DFT results

Crystal & Symmetry & Case & measured & Theory & Remark & Result \\
\hline
β-Si$_{3}$N$_{4}$(0001) surface with OH and NH densities of 6.0 and 6.0 nm⁻², respectively & - & reaction O-H* + Ru(tmm)(CO)3 → O-Ru(CO)3(tmm·H)* (Ru(tmm)(CO)3 = tricarbonyl(trimethylenemethane)ruthenium), 1.50 nm² slab cell, gas phase at 10 Pa & - & transition-state theory on r²SCAN+rVV10 & this method missed its lab check on sticking probabilities; a lower path may exist; the slab has a lower form & Arrhenius parameter E$_{a}$ for the rate constant from the adsorbed state at 250 °C 1.39 eV; log₁₀ of the Arrhenius prefactor for the surface reaction starting from the adsorbed state, in s⁻¹, at 250 °C 12.6; log10(k/s⁻¹) from the adsorbed state at 250 °C -0.8; decadic logarithm of the reverse reaction rate constant, k in s⁻¹, at 250 °C 0.9; log10 of the forward rate per site in s⁻¹ at 250 °C, ignoring the reverse reaction -8.6 \\
Ir(111), with a quarter layer of O in fcc hollows (2×2) & - & C atom (bonded to 3 H and N; one of 2 alike) of intact adsorbed HNMe2, coverage 0.98 per nm² & - & r²SCAN ΔSCF on r²SCAN+rVV10 geometries & not checked against measurements & core-level C 1s binding-energy shift (relative to C bonded to 3 H and N in gaseous HNMe2, after adding the adsorbate-free surface's work function) -0.48 eV; initial-state part of the C 1s shift (relative to C bonded to 3 H and N in gaseous HNMe2, after adding the adsorbate-free surface's work function) 1.77 eV; final-state (screening) part of the C 1s shift (relative to C bonded to 3 H and N in gaseous HNMe2, after adding the adsorbate-free surface's work function) -2.25 eV \\
α-quartz GeO2 & P3121 & F on O's site, charge 0, spin 1/2, about C1 symmetry, nucleus: Ge with 3 O at 1.77 to 1.78 Å, with the most spin & - & r²SCAN on HSE06 geometries & this charge is never the stable one & ⁷³Ge quadrupolar coupling constant -10.9 MHz; Voronoi spin population of the atom 0.471 electrons \\
monoclinic ZrO2 & P21/c & W on Zr's site, net spin 1 μB at charge +1 and 2 μB at charge 0 & - & HSE06 & the host also self-traps holes; such energies were too low in their lab check & E$_{em}$ for hole capture at q = 0 (vertical, if radiative) 2.58 eV; vertical optical ionization energy, hole to the valence band, initial charge state +1 4.51 eV \\
Ti adatom on Al-terminated Cmmm Al2Ti(110) & - & unreconstructed, most stable termination, a < b & - & PBEsol & the same calculation in r2SCAN missed its lab check on pure metals' adatoms; its lowest form is Ti on Al's site plus Al adatom; a lower path may exist; uses lower magnetic states in which it wasn't relaxed; this ideal face wouldn't be stable in equilibrium & barrier height for migration along the [001] direction 1.36 eV; Q$_{∥}$ (E$_{f}$ + E$_{m}$) for diffusion parallel to [001], stoichiometric crystal at 300 °C 2.12 eV; ΔE$_{mig}$ (∥ [001], relative to lowest metastable state on path) 1.15 eV; transition-state energy relative to the unreconstructed defect for migration along [001] 1.12 eV \\
bixbyite scandium oxide & - & interstitial H ($\mathrm{H_{i}}$), charge -1, atom: Sc with 6 O at 2.07 to 2.26 Å and 1 H at 2.10 Å, 2.1 Å from the defect & - & HSE06 ΔSCF on r²SCAN geometries & such values missed their lab check, which had only other elements & Sc 2p BE shift referenced to the same crystallographic site in the pristine host -0.44 eV; Sc 2p XPS chemical shift vs. the mean of all scandium sites in the defect-free crystal -0.47 eV \\
gallium arsenide & - & Zn substitutional on Ga (ZnGa) & GaAs (F-43m): defect level above the valence band = 30.7 meV, or 0.0307 eV (for Zn, acceptor on Ga site); GaAs (zincblende, F-43m): defect level above the valence band = 0.031 eV (for Zn, acceptor, Ga site) & r²SCAN with HSE06 band edges + a hydrogenic model with r²SCAN's band mass & spin-orbit coupling matters here, and is left out; this method missed its lab check & acceptor level (0/-) above E$_{v}$ 0.03 eV; acceptor level (0/-) below E$_{c}$ 1.33 eV \\
a-InGaZnO$_{4}$ model prepared by cooling at 270 K/ps & - & O atom (bonded to 1 Ga and 2 Zn; to 1 Ga and 3 Zn without the defect; 2.72 Å from the defect) at an O vacancy holding one H (charge -1; as H on metal; the missing O was bonded to 2 In and 1 Ga; nearest metals Zn at 1.5 Å, In at 1.9 Å, Zn at 2.1 Å, Zn at 2.6 Å and Ga at 3.0 Å) & - & HSE06 on r²SCAN geometries & such values missed their lab check; a learned potential made the glass; metals trap two of the electrons, and in HSE06 such forms are almost never as stable as charge +1; includes a lasting rearrangement of the glass & electric quadrupole coupling constant C_Q of the O-17 nucleus 5.53 MHz \\
surface reaction N(CH$_{3}$)$_{2}$_ads → CH$_{3}$NCH$_{2}$_ads + H_ads on NiAl(110), Al/Ni termination & - & - & - & rev-vdW-DF2 & - & C-H separation at the saddle point for the dissociating bond 1.56 Å; ν‡ (magnitude of the imaginary frequency, fixed slab) 978 cm^-1; q$_{ads}$(TS), net Bader charge -1.09 e; ZPE correction to the forward barrier -0.15 eV \\
tetragonal Sr$_{5}$Sn$_{3}$ & I4/mcm & at the r2SCAN equilibrium geometry & - & HSE06 & the structure isn't fully relaxed; its Fermi surface is small, so slight doping could change this greatly & average carrier speed at the Fermi level 3.03 ×10⁵ m/s \\
reaction SiI$_{2}$* → SiI* + I* on Ru/Si-terminated CsCl-type RuSi(110) & - & - & - & harmonic transition-state theory on r²SCAN+rVV10//rev-vdW-DF2 & the same calculation in rev-vdW-DF2 missed its lab check on barriers & log10 k$_{fwd}$ (s⁻¹) at 200 °C 12.8; log10 k$_{fwd}$ (s⁻¹) at 300 °C 12.7; log10 k$_{fwd}$ (s⁻¹) at 400 °C 12.6; log10(k$_{rev}$/s⁻¹) at 300 °C, per site at unit coverages 8.0; log10 of the reactive uptake coefficient per gas-surface collision at T = 300 °C 0.0 \\
amorphous In-Zn oxide (In:Zn = 1:1) & - & Zn atom (bonded to 4 O; 3.30 Å from the defect) at an O vacancy holding one H (charge +1; as H on metal; the missing O was bonded to 1 In and 3 Zn; nearest metals Zn at 1.9 Å, Zn at 2.0 Å, Zn at 2.1 Å, Zn at 2.7 Å and In at 3.0 Å) & - & LAK on r²SCAN geometries & such values missed their lab check; a learned potential made the glass; includes a lasting rearrangement of the glass; the sign means little, as η is near 1 & ⁶⁷Zn quadrupole coupling C_Q (eQV_zz/h) -17.5 MHz \\